Computed values

[LAK on r2SCAN geometries] amorphous ternary oxide containing indium and gallium in a mole ratio of 2 to 1, O atom (bonded to 2 In and 1 Ga; 3.46 Å from the defect) at interstitial H (charge -1; as a hydroxyl; nearest metals Ga at 2.5 Å, In at 2.5 Å, In at 2.9 Å, In at 2.9 Å and Ga at 2.9 Å) (remark: such values missed their lab check; a learned potential made the glass; metals trap two of the electrons, and in HSE06 such forms are almost never as stable as charge +1; includes a lasting rearrangement of the glass): ¹⁷O quadrupole coupling constant (C_Q) = 3.46 MHz
[DFT-r2SCAN] non-crystalline In–Ga–Zn oxide with [In]:[Ga]:[Zn] = 3:1:1, O atom (bonded to 4 In; 3.22 Å from the defect) at an O vacancy holding two H (charge +2; as one H on metal and a hydroxyl; the missing O was bonded to 1 In and 2 Ga; nearest metals Ga at 1.9 Å, Ga at 2.2 Å, In at 2.8 Å, In at 3.4 Å and In at 3.5 Å) (remark: such values missed their lab check; a learned potential made the glass): ¹⁷O quadrupole coupling constant (C_Q) = 1.75 MHz, quadrupole asymmetry parameter η = 0.44
[DFT-r2SCAN] amorphous ternary oxide containing indium and zinc in a mole ratio of 5 to 1, O atom (bonded to 3 In and 1 Zn; 3.99 Å from the defect) at an O vacancy (charge 0; the missing O was bonded to 3 In; nearest metals In at 1.8 Å, In at 1.9 Å, In at 2.4 Å, Zn at 3.0 Å and In at 3.8 Å) (remark: such values missed their lab check; a learned potential made the glass): ¹⁷O quadrupole coupling constant (C_Q) = 1.45 MHz, quadrupole asymmetry parameter η = 0.79
[LAK on r2SCAN geometries] non-crystalline In–Ga–Zn oxide with [In]:[Ga]:[Zn] = 2:1:3, O atom (bonded to 2 In and 2 Zn at 1.97 to 2.29 Å), defect-free, quenched sample 4 (remark: such values missed their lab check; a learned potential made the glass): ¹⁷O quadrupole coupling constant (C_Q) = 2.89 MHz